α1-Cr2P2O7 (C2/c) | r2SCAN+U | mean electron effective mass: 30.00 electron masses
Dy3CuSnSe7 (P63) | DFT-r2SCAN | mean electron effective mass: 0.53 electron masses
Ba2SiS4 (barium thiosilicate) (#62) | r2SCAN+rVV10 | mean electron effective mass: 0.76 electron masses
PbIn2F4 (#139) | r2SCAN+rVV10 | mean electron effective mass: 0.30 electron masses